At the r2SCAN meta-GGA level, the (101) face of Ta₄FeSi (tantalum iron silicide) (#124) shows a workfunction of 4.16 eV.
According to r2SCAN meta-GGA, the (0001) face of Cu₁₅O₈ (copper oxide) (#166) has a workfunction of 5.23 eV.
According to r2SCAN meta-GGA, the (110) face of LaPd₂Pb intermetallic (#225) has a workfunction of 2.87 eV.
According to r2SCAN meta-GGA, the (310) face of La₂Ir₃Al₉ intermetallic (#63) has a workfunction of 3.31 eV.
According to r2SCAN meta-GGA, the (100) face of TaPt₂ intermetallic (#63) has a workfunction of 5.40 eV.
According to r2SCAN+rVV10, the (001) face of Ta₃W₂Sb (tantalum tungsten antimonide) (#129) has a workfunction of 4.78 eV.
At the r2SCAN meta-GGA level, the (201) face of L10 iron palladium shows a workfunction of 4.33 eV.
According to r2SCAN meta-GGA, the (0001) face of SrBeSi (strontium beryllium silicide) (#194) has a workfunction of 1.92 eV.
According to r2SCAN meta-GGA, the (112) face of ZrIr intermetallic (#63) has a workfunction of 3.97 eV.
At the GGA-PBEsol level, the (110) face of PtAlSi (platinum aluminum silicide) (#216) shows a workfunction of 4.80 eV.
According to r2SCAN meta-GGA, the (112) face of Hf₂Pt₂Cu₂InAl (#115) has a workfunction of 4.30 eV.
According to r2SCAN meta-GGA, the (001) face of Mn₅GeB₂ (#140) has a workfunction of 4.60 eV.
According to r2SCAN+rVV10, the (101) surface of Y3InS (Pnma) has a workfunction of 3.24 eV.
At the r2SCAN meta-GGA level, the (10-19) face of Nb₃Pt₂B₇ (niobium platinum boride) (#164) shows a workfunction of 4.75 eV.
According to r2SCAN meta-GGA, the (114) face of PdAu₆Tl intermetallic (#139) has a workfunction of 4.85 eV.
At the r2SCAN meta-GGA level, the (001) face of Lu₂PtGe₆ (lutetium platinum germanide) (#12) shows a workfunction of 4.77 eV.
According to r2SCAN meta-GGA, the (210) face of orthorhombic manganese phosphide (#62) has a workfunction of 4.77 eV.
At the r2SCAN meta-GGA level, the (001) face of Na₁₄Li intermetallic (#87) shows a workfunction of 2.77 eV.
According to r2SCAN meta-GGA, the (221) surface of Mo3Ru (Pm-3n) has a workfunction of 4.28 eV.
At the r2SCAN meta-GGA level, the (010) surface of Sc2W5B7 (Cmcm) shows a workfunction of 3.77 eV.
At the r2SCAN+D4 level, the (10-10) surface of Au5Bi2Sb4 (P-3m1) shows a workfunction of 4.38 eV.
According to r2SCAN meta-GGA, the (001) surface of MgV6Cu7 (C2/m) has a workfunction of 3.66 eV.
According to GGA-PBEsol, the (001) face of NbMoN₃ (niobium molybdenum nitride) (#63) has a workfunction of 3.00 eV.
At the r2SCAN+rVV10 level, the (001) face of Pr₂NiSb₂ (praseodymium nickel antimonide) (#122) (nonmagnetic calculation) shows a workfunction of 3.67 eV.